DFT results

- CeO (cerium monoxide) (space group #225): HSE density of electronic states g(E) within roughly 0.4 eV on either side of the Fermi level 0.455 states/eV per atom
- Pd2Au3Cu (space group C2/m), Co substituting for Pd (site 1 of 3), 1 in 12: GGA-PBEsol density of electronic states g(E) within roughly 0.4 eV on either side of the Fermi level 0.510 states/eV per atom, spin polarization around the Fermi energy -23.08 %
- NiMoB2 (space group #62), neutral Ni-on-Mo antisite defect (Ni_Mo), 32 atoms/cell: r2SCAN+rVV10 density of electronic states g(E) within roughly 0.4 eV on either side of the Fermi level 0.341 states/eV per atom
- ZrSc8N6 (space group #148), neutral missing Sc atom (v_Sc) (6-fold site), 30 atoms/cell: HSE density of electronic states g(E) within roughly 0.4 eV on either side of the Fermi level 0.259 states/eV per atom
- AlFe3Sc2 (space group #194), Ta substituting for Sc (Ta_Sc), sublattice concentration 1/12: GGA-PBEsol density of electronic states g(E) within roughly 0.4 eV on either side of the Fermi level 0.874 states/eV per atom, spin polarization around the Fermi energy -9.36 %, total spin magnetic moment of the cell 19.33 μB, maximum site-projected spin moment 1.452 μB
- ZnAgSc4 (space group #123), Cd substituting for Zn (Cd_Zn), sublattice concentration 1/4: GGA-PBEsol density of electronic states g(E) within roughly 0.4 eV on either side of the Fermi level 1.396 states/eV per atom
- Ga5P3Sb2 (space group Imm2), Sn substituting for P (site 1 of 2), 1 in 9: GGA-PBEsol density of electronic states g(E) within roughly 0.4 eV on either side of the Fermi level 0.160 states/eV per atom
- MoN (space group P63/mmc), Ce substituting for Mo (site 1 of 2), 1 in 16: GGA-PBEsol density of electronic states g(E) within roughly 0.4 eV on either side of the Fermi level 0.415 states/eV per atom
- L12 Ru3Nb, Si substituting for Ru (Si_Ru), sublattice concentration 1/24: GGA-PBEsol density of electronic states g(E) within roughly 0.4 eV on either side of the Fermi level 1.015 states/eV per atom
- Ti5Te (space group #65), neutral O in an interstitial position (O_i), 36 atoms/cell: GGA-PBEsol density of electronic states g(E) within roughly 0.4 eV on either side of the Fermi level 1.234 states/eV per atom
- In5RhSc (space group #123), Nb substituting for Sc (Nb_Sc), sublattice concentration 1/4: HSE03 density of electronic states g(E) within roughly 0.4 eV on either side of the Fermi level 0.326 states/eV per atom
- Si4C (space group C2/m): WC density of electronic states g(E) within roughly 0.4 eV on either side of the Fermi level 0.146 states/eV per atom
- Ga2Mo3VC2 (space group #156), neutral Mo-on-vanadium antisite defect (Mo_V), 32 atoms/cell: HSE density of electronic states g(E) within roughly 0.4 eV on either side of the Fermi level 0.443 states/eV per atom
- Al3Ga2N3P2 (space group #160), In substituting for Al (In_Al) (next to 1 N), sublattice concentration 1/12: HSE density of electronic states g(E) within roughly 0.4 eV on either side of the Fermi level 0.046 states/eV per atom
- InCa5 (space group #123), Pb substituting for In (Pb_In), sublattice concentration 1/4: mBEEF density of electronic states g(E) within roughly 0.4 eV on either side of the Fermi level 0.778 states/eV per atom
- TiNb3 (space group Fm-3m), neutral Ti-on-Nb antisite (next to 8 Nb), 32-atom cell: HSE03 density of electronic states g(E) within roughly 0.4 eV on either side of the Fermi level 1.460 states/eV per atom
- RuNb2B2 (space group #128): GGA-PBEsol density of electronic states g(E) within roughly 0.4 eV on either side of the Fermi level 0.564 states/eV per atom
- GaSc4N3 (space group #194): OFR2 density of electronic states g(E) within roughly 0.4 eV on either side of the Fermi level 0.226 states/eV per atom
- Zr2Pd3Te10 (space group P-1): rev-vdW-DF2 (remark: doubtful: the average over energy may be far from the value at the Fermi level itself, and can even change the other way) density of electronic states g(E) within roughly 0.4 eV on either side of the Fermi level 0.490 states/eV per atom
- Ba3ScSn2O9 (space group P-3m1): r²SCAN density of electronic states g(E) within roughly 0.4 eV on either side of the Fermi level 0.615 states/eV per atom
- ZnAuCa4 (space group #123), neutral Ar in an interstitial position (Ar_i), 24 atoms/cell: TM density of electronic states g(E) within roughly 0.4 eV on either side of the Fermi level 0.748 states/eV per atom
- Ca2PtSi (space group R3m): HSE density of electronic states g(E) within roughly 0.4 eV on either side of the Fermi level 0.521 states/eV per atom
- 4H-Ag (space group P63/mmc), Mo substituting for Ag (site 1 of 2), 1 in 36: GGA-PBEsol density of electronic states g(E) within roughly 0.4 eV on either side of the Fermi level 0.326 states/eV per atom, spin polarization around the Fermi energy -4.28 %
- AlNi8RhLa2 (space group #65): GGA-PBEsol density of electronic states g(E) within roughly 0.4 eV on either side of the Fermi level 1.019 states/eV per atom
- Zn6Y2Ge3 (space group #157), neutral missing Ge atom (v_Ge), 33 atoms/cell: r2SCAN+SOC density of electronic states g(E) within roughly 0.4 eV on either side of the Fermi level 0.243 states/eV per atom
- Cu2CaSr2 (space group #127): SOGGA density of electronic states g(E) within roughly 0.4 eV on either side of the Fermi level 0.646 states/eV per atom
- CuPdCo2O (space group #123): GGA-PBEsol density of electronic states g(E) within roughly 0.4 eV on either side of the Fermi level 1.054 states/eV per atom, spin polarization around the Fermi energy -75.54 %, maximum site-projected spin moment 1.307 μB
- Ag4Pd2Ca (space group #139), neutral Ag self-interstitial (Ag_i), 28 atoms/cell: optB86b-vdW density of electronic states g(E) within roughly 0.4 eV on either side of the Fermi level 0.357 states/eV per atom
- A15 trimolybdenum silicide (space group #223), Rh substituting for Mo (Rh_Mo), sublattice concentration 1/24: HSE density of electronic states g(E) within roughly 0.4 eV on either side of the Fermi level 0.416 states/eV per atom
- ZnSr4Ba (space group #123): r2SCAN+SOC density of electronic states g(E) within roughly 0.4 eV on either side of the Fermi level 1.144 states/eV per atom
- tetragonal yttrium disilicide: optB88-vdW density of electronic states g(E) within roughly 0.4 eV on either side of the Fermi level 0.439 states/eV per atom
- TiHfSi (space group #62): DFT-LDA density of electronic states g(E) within roughly 0.4 eV on either side of the Fermi level 0.963 states/eV per atom